First-principles data

amorphous SiO2 with adsorbed O-Co(C5H5)* (OH density 4.1 per nm²) from the reaction of cobaltocene (CoCp2) with O-H* that releases cyclopentadiene, reaction Co(C5H5)* + H2 → CoH* + CpH, A = 1.45 nm² per cell by rev-vdW-DF2//r2SCAN+rVV10 (remark: not checked against measurements; one patch of a glass that a learned potential made; the precursor's own reaction is doubtful; the slab has a lower form) => reaction energy (from the separated reactants to the adsorbed products) -0.28 eV, reaction energy (from the separated reactants to the separated products) 2.17 eV, desorption energy of the gaseous product 2.45 eV
clean TiN(100), reaction [C3H7O]* + MoO2Cl2 → Cl* + [C3H7O]MoO2Cl at a full inhibitor layer of isopropanol (bound by iPrOH → C3H7O* + ½ H2; 5.0 per nm²), surface cell area 1.78 nm², p = 10 Pa by transition-state theory on rev-vdW-DF2//r2SCAN+rVV10 (remark: not checked against measurements; from a constrained structure, not a true saddle; its electronic state is in doubt; the adsorbed precursor is ionized, so this holds only at about one per cell; the products lie above the transition state; the top may be a constrained point on the way into the layer; with estimated vibrations) => log10 of the rate constant of the reaction from the adsorbed state in s⁻¹ (400 °C) 0.7
amorphous HfO2 with 6.7×10¹⁴ OH/cm², trichloro(cyclopentadienyl)hafnium adsorbed on a full inhibitor layer of butanethiol (bound by BuSH + OH* → C4H9S* + H2O; 3.3 per nm²), less one molecule per cell,, surface cell area 1.19 nm², p = 10 Pa by transition-state theory on HSE06-D3(BJ)//r2SCAN+rVV10 (remark: not checked against measurements; one patch of a glass that a learned potential made; with estimated vibrations) => log10 of the equilibrium fractional coverage by the intact molecule, ignoring reactions (250 °C) 0.0
bare Ru(0001), trihydrido(trimethylamine)aluminium adsorbed on a full inhibitor layer of (dimethylamino)trimethylsilane (bound by SiMe3(NMe2) → SiC5H14N* + ½ H2; 1.9 per nm²), less one molecule per cell,, 1.57 nm² cell by transition-state theory on rev-vdW-DF2//r2SCAN+rVV10 (remark: not checked against measurements; with estimated vibrations) => Arrhenius activation energy of molecular desorption (250 °C) 3.37 eV, log10 of the rate constant of molecular desorption in s⁻¹ (150 °C) -23.2, log10 of the rate constant of molecular desorption in s⁻¹ (250 °C) -15.5, log10 of the rate constant of molecular desorption in s⁻¹ (350 °C) -10.3
clean Cu(111) surface, reaction Ru(acac)2(CO)2 → C12H13O6Ru* + H* (by C-H scission; Ru(acac)2(CO)2 = bis(acetylacetonato)dicarbonylruthenium), surface cell area 1.48 nm², p = 10 Pa by transition-state theory on optB88-vdW//r2SCAN+rVV10 (remark: r2SCAN+rVV10 missed its lab check on sticking probabilities; the adsorbed molecule has a nearly broken bond; with estimated vibrations) => log10 of the rate constant of the reaction from the adsorbed state in s⁻¹ (250 °C) -3.3
clean W(110) surface, reaction WOCl4 → WOCl3* + Cl* at a full inhibitor layer of butanethiol (bound by BuSH → C4H9S* + ½ H2; 6.1 per nm²), less one molecule per cell,, surface cell area 1.48 nm², p = 10 Pa by transition-state theory on r2SCAN+rVV10 (remark: not checked against measurements; a lower path may exist; from a constrained structure, not a true saddle; its electronic state is in doubt; the adsorbed precursor is ionized, so this holds only at about one per cell; the inhibitors move aside, over an unknown barrier; the product can fall back, so it assumes a further step that takes 1 s; the rate leaves out the wait in a deeper state, so may be far too fast; the reference layer relaxed to a lower form; the top may be a constrained point on the way into the layer; with estimated vibrations) => log10 of the net rate per site in s⁻¹, ignoring competing reactions (250 °C) 4.1, log10 of the net rate per site in s⁻¹, ignoring competing reactions (400 °C) 3.6, log10 of the net rate per site in s⁻¹, ignoring competing reactions (550 °C) 0.7
pristine cubic TaN(100), distorted, reaction MoO2Cl2 → MoOCl2* + O* at a full inhibitor layer of pyridine (bound by pyridine → C5H4N* + ½ H2; 5.2 per nm²), surface cell area 1.54 nm², p = 10 Pa by transition-state theory on optB88-vdW//r2SCAN+rVV10 (remark: not checked against measurements; the ideal slab's distortion is peculiar to this cell; the reference layer relaxed to a lower form; with estimated vibrations) => log10 of the reverse rate constant in s⁻¹ (400 °C) 1.5
Si(110), with one H on each top Si atom, reaction Si-H* + Ru(tmm)(CO)3 → Si-Ru(CO)3(tmm·H)* (Ru(tmm)(CO)3 = tricarbonyl(trimethylenemethane)ruthenium), 1.25 nm² cell, gas at 10 Pa by transition-state theory on optB88-vdW//r2SCAN+rVV10 (remark: r2SCAN+rVV10 missed its lab check on sticking probabilities; from a constrained structure, not a true saddle; with estimated vibrations) => Arrhenius activation energy of the reaction from the adsorbed state (250 °C) 1.57 eV, log10 of the rate constant of the reaction from the adsorbed state in s⁻¹ (250 °C) -2.0, log10 of the reverse rate constant in s⁻¹ (250 °C) 3.0, log10 of the forward rate per site in s⁻¹, ignoring the reverse reaction (250 °C) -10.8